Within r²SCAN, the point defect Cl_S (site 3 of 3) in ordered MgS0.75Te0.25 in P3m1 (16.7% Cl substitution) (remark: doubtful: the moment doesn't fit the electron count, so bands are partly filled on this k-mesh) is found to have a total spin magnetic moment of the cell of 0.510 μB and a largest single-site spin moment (m_max) of 0.058 μB.
The point defect V_P^{×} (next to 4 Al) in Al3In3P2Sb4 in P3m1 (36 atoms per supercell) was studied in LDA (remark: doubtful), where its total spin magnetic moment of the cell equals 0.005 μB and its largest single-site spin moment (m_max) equals 0.001 μB.
Within PBE+D3(BJ), the point defect I_S (site 1 of 3) in ZrHfS3Se in P3m1 (sublattice concentration 1/12) (remark: doubtful) is found to have a total spin magnetic moment of the cell of 0.357 μB and a largest single-site spin moment (m_max) of 0.058 μB.
Within LDA, the point defect V_S^{×} (site 2 of 3) in SnTiS3Se in P3m1 (24 atoms per supercell) (remark: doubtful: the moment doesn't fit the electron count, so bands are partly filled on this k-mesh) is found to have a total spin magnetic moment of the cell of 1 μB and a largest single-site spin moment (m_max) of 0.349 μB.